DFT results

r2SCAN run on Nb at the Σ7 (0001) twist GB in hcp Ru, Ru substitutional site, 1.1 Å off the boundary plane, 1 solute/1.33 nm² (remark: this method missed its lab check) finished: energy of the segregated solute minus that of the solute on a substitutional site in bulk Ru = -0.30 eV